[HSE06 hybrid DFT] CrGe₂MoS₆, two-dimensional crystal (remark: not the ground state; doubtful): highest spin magnetic moment among all atomic sites = 3.057 μB
[MS2] FeLa₂O₆Sc (No. 123) (remark: doubtful): highest spin magnetic moment among all atomic sites = 0.873 μB
[DFT-LDA] Co2OS (R-3m), spins alternating (0001) planes: highest spin magnetic moment among all atomic sites = 1.768 μB
[PBE+U] vanadium monoxide (No. 139), at 4 GPa: highest spin magnetic moment among all atomic sites = 2.500 μB